| formula | symmetry | case | theory | remark | result |
|---|---|---|---|---|---|
| the aqueous cleavage of the Si-O bond of Si(OH)-O at a corner of the cube Si8O12, whose other corners bear H (a cluster model of SiO2) by water (helped by H3PO4) | - | 3 further explicit waters, etchant at 1 mol/L, associative path | ωB97M-V/SMD//B3LYP-D4 | this method missed its lab check | electronic energy of the entrance-channel complex relative to the separated-reactant asymptote -51.3 kJ/mol; electronic energy of the first transition structure (Si–O formation accompanied by 2 H transfers) measured from the reactants at infinite separation 25.3 kJ/mol; adduct-intermediate electronic energy measured from the reactants at infinite separation 23.4 kJ/mol; relative electronic energy of transition state 2 (Si-O scission and H transfer, separated reactants as zero) 35.4 kJ/mol; electronic energy change from the isolated reactants to the product complex -34.7 kJ/mol |
| initially bare Al(100), after adsorbing 0.8 N per nm² | - | 1.27 nm² cell | r2SCAN+rVV10 | a rebuilt layer, which a real surface needn't reach | Q_Bader (mean, before modification) of surface Al that ends up bonded to 1 added N 0.00 e; mean net atomic charge (Bader) after modification, surface Al with 1 added N neighbors 0.77 e; average backbond length to Al before the modification for surface Al bound to 1 of the added N (intact backbonds only) 2.839 Å; mean d(Al–Al) of intact back bonds, post-modification, surface Al with 1 added N 2.880 Å |
| 2-atom manganese nucleus on the clean GaAs(110) surface | - | most stable configuration found, no reaction with the surface | DFT-PBEsol | the same calculation in r2SCAN+rVV10 missed its lab check; an atom lies within the surface; the heaped form may be barely stable, or a saddle | cluster binding energy per atom vs. separated adatoms on the surface (positive = bound) 0.31 eV; energy required to detach a single atom from the cluster onto the bare surface as an isolated adatom 0.63 eV; E_b/n relative to isolated gas-phase atoms (positive = bound) 2.91 eV |
| adsorbate-free Ta(110) | - | surface Ta atom (bonded to H and 10 Ta; level with the adsorbate-free surface's top heavy atom; one of 2 alike) beside reacted SiH(NMe2)3 (split into C6H18N3Si (on Ta) and H (on Ta)), surface coverage 0.81 nm⁻² | PBEsol ΔSCF on r2SCAN+rVV10 geometries | its lab check passed, but had no case like this; other products may be lower | BE(Ta 4f7/2) relative to the Fermi edge with single-line experimental calibration 22.02 eV; XPS chemical shift of Ta 4f7/2 from the substrate component 0.45 eV |
| polar orthorhombic (Pca21) Hf0.5Zr0.5O2 with Ba on 6.25% of the cation sites and W on 6.25% of the cation sites | - | stress-free, one quasi-random Hf14Zr14Ba2W2O64 cell | r2SCAN+rVV10 | - | Ba effective coordination number 7.0; d_mean(Ba), bond length 2.513 Å; Hf effective coordination number 6.3; d_mean(Hf), bond length 2.122 Å; Zr effective coordination number 6.5; d_mean(Zr), bond length 2.145 Å |
| the aqueous cleavage of the Si-O bond of SiF3-OSi(OH)3 (a cluster model of SiO2) by acetic acid | - | 3 further explicit waters, etchant at 1 mol/L, associative path | LC-ωPBE-D3(BJ)/SMD//B3LYP-D4 | this method missed its lab check | Δ‡G at 25 °C (greatest increase from the reactants or any preceding local minimum) 49.9 kJ/mol; common logarithm of the transition-state theory (TST) rate per bond per second in 1 molar etchant at 25 °C 4.0 |
| monoclinic HfO2 | P21/c | Nb on Hf's site next to interstitial H, charge -1, C1 symmetry, local vibrational mode: the highest of 3, mainly a stretch of Nb-H | HSE06 at r2SCAN's lattice | - | ν_harm 1786 cm-1 |
| reaction AlH(CH3)2* → Al(CH3)2* + H* on Al-terminated θ-CuAl2(001) precovered with 2.2 dmap per nm² | - | 1.83 nm² cell, dmap: 1-dimethylamino-2-propoxide | harmonic transition-state theory on RPBE//rev-vdW-DF2 | the layer rearranges into a higher form than its reference, and a lower one may exist; the surface itself rearranges | log10 of the rate constant of the forward reaction in s⁻¹ at 200 °C 6.8; log10 of the rate constant of the forward reaction in s⁻¹ at 300 °C 8.0; log10 of the rate constant of the forward reaction in s⁻¹ at 400 °C 8.8 |
| dissociation of adsorbed (CH₃)₂NNH₂ into adsorbed CH₃N(CH₂)NH₂ and H on CH₂CHCHCH₂-precovered Ru(0001) (2.0 CH₂CHCHCH₂ per nm²) | - | slab cell with a surface area of 1.02 nm² | RPBE//rev-vdW-DF2 | the reactant is unbound in this method, so this means little | energy barrier for the surface reaction from the adsorbed initial state 0.75 eV |
| amorphous In-Zn oxide (In:Zn = 1:5) | - | O atom (bonded to 4 Zn; 2.61 Å from the defect) at an O vacancy with one H 2.3 Å away (charge -1; as H on metal; the missing O was bonded to 1 In and 4 Zn; the metals nearest to the vacant site are Zn at 1.5 Å, Zn at 1.7 Å, Zn at 2.0 Å, Zn at 2.4 Å and In at 2.4 Å) | DFT-r2SCAN | not checked against measurements; a learned potential made the glass; it may ionize in a larger cell; metals trap two of the electrons, and in HSE06 such forms are almost never as stable as charge +1; without the cell's charged background, about 0.2 eV higher per unit of positive charge; with the core hole its sign may differ | initial-state ΔBE(O 1s) vs. the O mean in the defect-free film -0.36 eV; O 1s binding energy shift in the initial-state approximation, relative to the same atom without the defect -0.19 eV |
| W(NtBu)2(NMe2)2 adsorbed on Ge(100)-(2×1), with one H on each dimer atom | - | coverage 0.39 per nm², intact | r2SCAN+rVV10 | - | net charge of the adsorbed species by Bader partitioning -0.03 e; E_vac(after adsorption) − E_vac(before adsorption) -0.06 eV |
| elementary step Al(CH₃)₃* → Al(CH₃)₂* + CH₃* on Mo(321) at an Br precoverage of 6.3 nm⁻² | - | slab cell with a surface area of 1.11 nm² | r2SCAN+rVV10//rev-vdW-DF2 | the same calculation in rev-vdW-DF2 missed its lab check on clean surfaces' barriers; the clean surface's value is doubtful | TS energy shift, covered minus clean surface, gas-referenced 2.07 eV |